[DFT (PBEsol)] ScGaAl2O6 in No. 6 (remark: doubtful): hole effective mass (harmonic mean over directions) = 3.784 m_0
[rSCAN] Pb2HfTiO6 in No. 123 (remark: doubtful): hole effective mass (harmonic mean over directions) = 0.482 m_0
[PBE+D3(BJ)] WMoSe2Te2 in No. 156, -1.5% equibiaxial strain in (0001): hole effective mass (harmonic mean over directions) = 1.196 m_0, strain energy per atom = 6.264 meV/atom, average in-plane stress (tensile positive) = -3.027 GPa
[r2SCAN meta-GGA] CdHgZn2Se4 in P3m1: hole effective mass (harmonic mean over directions) = 0.227 m_0